Computed values

ZnInPSe (No. 160); MACE-MPA-0+D3(BJ) (machine-learned potential); incompressibility 67 GPa
Ce2FeGe4 (Amm2); DFT-PBEsol; electronic density of states near the Fermi level (within about 0.2 eV) 1.456 states/eV per atom; near-E_F spin polarization -20.69 %; largest on-site spin moment 0.918 μ_B
ordered NbMo0.5W0.5PtAl5 (No. 42), at 2.5 GPa; DFT-PBEsol; electronic density of states near the Fermi level (within about 0.4 eV) 0.441 states/eV per atom
Hf3Pb3C4Ge2 (No. 25); DFT-r2SCAN; electronic density of states near the Fermi level (within about 0.4 eV) 0.386 states/eV per atom
Co2Rh4Ni5 (No. 2); rVV10; theoretical E_g 0.0 eV
TiF3Cl (No. 221); DFT-r2SCAN; cell volume per atom 12 Å³ per atom
Mg2Sc6O (No. 225), -4.5% biaxial strain in the (110) plane; SCAN+rVV10; cell volume per atom 19 Å³ per atom
Pb2Hf2ZrO8 (No. 12), at 10 GPa; DFT-PBEsol; theoretical E_g 3.0 eV
ZrHfSi (No. 139); PET-OMat-S (machine-learned potential); cell volume per atom 19 Å³ per atom
ZrVCu2Ge4 (No. 99); PET-OMat-S (machine-learned potential); ΔH_f -0.3 eV/atom
Cr2C (Pnnm); DFT-PBEsol; cell volume per atom 9 Å³ per atom
dreyerite (BiVO4); MS0; ΔH_f -2.0 eV/atom
MnZn3Pt12 (No. 229); DFT-r2SCAN; incompressibility 233 GPa
NiCuF6 (R-3); MACE-MPA-0 (machine-learned potential); cell volume per atom 12 Å³ per atom
AuPTe (No. 8), +2.4% uniaxial strain along [010]; PET-OMat-S (machine-learned potential) (remark: doubtful: it relaxed to a cell whose proportions differ from the given one's by over 8%); E_strain 4.907 meV atom⁻¹; uniaxial tensile stress (negative in compression) 2.590 GPa
BaAl2S4 (I422); vdW-DF2; incompressibility 33 GPa
Cs2IrF6 (No. 164); DFT (LDA); electronic density of states near the Fermi level (within about 0.2 eV) 0.889 states/eV per atom; near-E_F spin polarization -97.13 %; largest on-site spin moment 0.483 μ_B
Ni6InSb (No. 123); PET-OMat-S (machine-learned potential); ΔH_f -0.1 eV/atom
PuPt2Si2 (No. 129); DFT-HSE06 (remark: not the ground state); electronic density of states near the Fermi level (within about 0.2 eV) 0.373 states/eV per atom; near-E_F spin polarization -2.16 %; largest on-site spin moment 4.929 μ_B
C2H8Cl2N4Se2Zn (P-1); rVV10; ΔH_f -0.4 eV/atom
PbSiGe6 (I-4), -2.25% biaxial strain in the (110) plane; DFT-r2SCAN; cell length c 11.33 Å; volumetric mass density 5.924 g cm⁻³; average nearest-neighbour interatomic distance 2.439 Å; shortest Ge–neighbor distance in the first coordination shell 2.393 Å; largest Ge–ligand distance in the first coordination shell 2.656 Å; lattice strain perpendicular to the (110) planes 1.164 %
MoPt2Al4 (No. 166); DFT-PBEsol; electronic density of states near the Fermi level (within about 0.4 eV) 0.658 states/eV per atom; polycrystalline shear modulus in the Voigt-Reuss-Hill approximation 73.92 GPa; Hill Young's modulus E_H 193.5 GPa; stiffness matrix element C11 276.1 GPa; stiffness matrix element C12 119.0 GPa; stiffness matrix element C13 114.4 GPa
AlB4P5 (No. 160); PET-MAD-S 1.6 (machine-learned potential); incompressibility 141 GPa
Sc5SeP4 (No. 166); DFT-PBEsol; electronic density of states near the Fermi level (within about 0.2 eV) 0.214 states/eV per atom; polycrystalline shear modulus in the Voigt-Reuss-Hill approximation 66.68 GPa; Hill Young's modulus E_H 163.8 GPa; stiffness matrix element C11 186.5 GPa; stiffness matrix element C12 50.09 GPa; stiffness matrix element C13 66.35 GPa